DFT results

| Crystal | Symmetry | Case | Method | Remark | Defect formation energy [eV] |
|---|---|---|---|---|---|
| VWMoRu | F-43m | neutral Mo-on-W antisite, 32-atom supercell, referenced to the pure elements | PET-MAD-S 1.6 (machine-learned potential) | - | -0.01 |
| CsRb2IrO4 | I-4m2 | neutral O vacancy defect, 32-atom supercell, referenced to the pure elements | N12 | doubtful: it includes the strain energy of another functional's geometry | 2.01 |
| FeIr7 | Fm-3m | neutral Ir vacancy (site 1 of 3), 32-atom cell, Ir-rich | HSE06 | doubtful: it includes the strain energy of another functional's geometry | 3.01 |
| PtCu3Al | R3m | neutral Pt vacancy defect, 35-atom supercell, referenced to the pure elements | HSE06 | doubtful: it includes the strain energy of another functional's geometry | 1.76 |
| ZrTi4Se10 | P-3m1 | neutral Se interstitial, 45-atom cell, from the pure elements | PET-MAD-S 1.6 (machine-learned potential) | doubtful: it includes the strain energy of another functional's geometry | 1.93 |
| Hf2CrN3 | Immm | neutral B interstitial, 30-atom supercell, referenced to the pure elements | SOGGA11 | doubtful: it includes the strain energy of another functional's geometry | 4.10 |
| Pd8Zn2P | P4/mmm | neutral P vacancy defect, 44-atom supercell, referenced to the pure elements | r²SCAN | - | 3.53 |
| In2NAs | P1 | neutral In vacancy (site 6 of 6), 24-atom cell, from the pure elements | r²SCAN | - | 4.03 |
| Au7GaSn2Sb2 | I4/mmm | neutral Sn-on-Au antisite (6-fold site), 24-atom supercell, referenced to the pure elements | PET-OMat-S (machine-learned potential) | - | 0.51 |
| Mn2Au9Ag | P4/mmm | neutral Mn vacancy defect, 24-atom supercell, referenced to the pure elements | r²SCAN | not the ground state | 1.05 |
| Y2SnC | R-3m | neutral H interstitial, 28-atom supercell, referenced to the pure elements | HSE06 | doubtful: it includes the strain energy of another functional's geometry | -0.24 |
| palladium ditelluride | Pnma | neutral Pd vacancy defect, in the tellurium-rich limit, using a cell of 24 atoms | r2SCAN+SOC | doubtful: it includes the strain energy of another functional's geometry | 0.57 |